First-principles data

HISS gives the PdSr₂Ba₆(111) surface (Fm3̄m) (21.6 Å film) a calculated bandgap of 0.00 eV. DFT (PBEsol) gives SnMg₂₆Te₂₇ (F4̄3m) a calculated width of the largest electronic gap close to E_F of 1.141 eV and a calculated energy gap between occupied and unoccupied states of 1.141 eV.